First-principles data

compound & symmetry & experiment & functional & result \\
\hline
KNaS2 & P-62m & - & r2SCAN+rVV10 & energy above hull (E$_{hull}$) 46 meV atom⁻¹; cohesion energy 3.09 eV/atom; crystal density 2.01 g/cm3 \\
barium yttrium oxide BaY$_{2}$O$_{4}$ & Cmcm & BaY2O4 (orthorhombic, Pnma): Young's modulus 108 GPa & r²SCAN & modulus of elasticity in shear 58.9 GPa; elastic modulus (E) 152 GPa; Poisson ratio 0.29; crystal density 5.69 g/cm3; bulk modulus −V(∂P/∂V) 123 GPa; universal anisotropic index 0.51 \\
Ag$_{3}$CrO$_{4}$Cl & P4/nmm & - & r²SCAN & in-plane electron effective mass m*$_{ab}$ 2.3 m0; c-axis electron effective mass 2.2 m0 \\
TiGeSe$_{3}$ & Pnma & - & r2SCAN+rVV10 & electron effective mass m$_{e}$* along the b direction 0.29 m0; electron effective mass along [100] 2.4 m0; c-axis electron effective mass 6.9 m0 \\